First-principles data

According to DFT-PBEsol, WMn2Al (space group Fm-3m, No. 225) has a ΔE_f of -0.24 eV/atom.